First-principles data

DFT-PBEsol run on diffusion of the pair of substitutional Cl and a vacancy on Ru sites along the Σ3 (111)[1-10] symmetric tilt grain boundary in CsCl-type RuAl (remark: not checked against measurements; may depend on the cell's width) finished: migration energy barrier in the [11̄0] direction = 2.89 eV, migration energy barrier in the [112̄] direction = 2.89 eV, lowest-direction migration energy relative to bulk = 0.53 eV, migration barrier in the easiest direction minus the bulk's, plus the segregation energy = -2.64 eV
DFT-HSE06 run on MgO (space group Fm-3m), Ga on Mg's site next to a vacancy of O, charge 0, spin 1/2, about C4v symmetry, nucleus: Mg with 6 O at 2.03 to 2.12 Å, 4.25 Å from the atom with the most spin, mean of 4 alike (remark: the isotropic part lacks core polarization) finished: A_iso(²⁵Mg) = -2.68 MHz, ²⁵Mg axial hyperfine parameter b (A∥ = a + 2b) = -0.20 MHz